First-principles data

According to r2SCAN+rVV10, a shorted capacitor of polar (Pca21) Hf0.5Zr0.5O2 (001) between Ti-ended TiN(111) electrodes (8 cation planes thick, ordered alloy, rock-salt TiN strained to fit the film, abrupt single-domain model, polarization counted from cubic fluorite, with 1/2 O added and 1/2 H added for each outermost cation at its top interface, polarized away from the top interface, at the interface that the polarization points toward) (remark: not checked against measurements; the film became distorted at an interface; the film reconstructed here) has a number of contacts per unit area between film Zr and electrode Ti atoms of 13.9 per nm², a shortest Zr(film)–Ti(electrode) distance of 2.88 Å and a mean contact distance d(Zr_film–Ti_electrode) of 3.37 Å.